First-principles data

Compound & Symmetry & Method & ΔH_f [eV per atom] \\
\hline
AgNi2VSe4 & P-42m & r²SCAN & -0.49 \\
CsInAl₂Cl₈ & R3̄ & r2SCAN+rVV10 & -1.87 \\
La₃Sc₂Ga₄ & C2/m & r²SCAN & -0.58 \\
La₃Ga₄Sn₂ & C2/m & r²SCAN & -0.81 \\